* KBiHf2O6 in R3: HSE06 computed band gap 4.95 eV
* SrCaFeGeO₆ in P4₂/mmc: PBEsol E_form -2.18 eV per atom
* Ag₂F₃ in R3̄c, initial structure: R3̄: PET-MAD-S 1.6 (machine-learned potential) average volume per atom 14.5 Å³ per atom
* LiGaCl₃Br in P1: PBEsol+D3(BJ) (remark: doubtful) harmonic average of the effective mass of holes over crystal directions 3.256 m_0